First-principles data

With HSE06, we obtain for the (11-20) rhombohedral lanthanum cobalt manganite surface (outermost layer O, subsurface O and O, from the bulk band edges) a CBM depth below vacuum of 3.75 eV.
With HSE06, we obtain for the (100) LaOS surface (No. 64) (outermost layer a half-occupied layer of S, subsurface La, from the bulk band edges) a CBM depth below vacuum of 3.41 eV.